DFT results

Crystal & Space group & Theory & Width of the energy range where the principal components of Re ε differ in sign [eV] & Average interband ε₂ between 800 and 2500 nm \\
\hline
monoclinic CaNi3P2 & C2/m & r²SCAN & 0.00 & 36 \\
tetragonal AgInZn & P4/nmm & r²SCAN & 0.00 & 54 \\
Ag5Al4 & P-1 & r²SCAN & 0.00 & 39 \\
monoclinic AuGa8Pd2 & C2/m & r²SCAN & 0.00 & 58 \\
orthorhombic Au2CuSc & Pmmn & r²SCAN & 0.00 & 31 \\
monoclinic AlIn5 & Cm & r²SCAN & 0.00 & 79 \\
PdCu2Zn4 & I4/mmm & r²SCAN & 0.00 & 40 \\
rhombohedral Al2LaMgPd4 & R-3m & r²SCAN & 0.00 & 49 \\
rhombohedral Sb3Sn4 & R-3m & r²SCAN+rVV10 & 0.00 & 92 \\
CaMgAu2Al & I-4m2 & r²SCAN & 0.00 & 36 \\
tetragonal Si2SnY2 & P4/mbm & r²SCAN & 0.00 & 41 \\
FeB-type NiY & Pnma & r²SCAN & 0.00 & 39 \\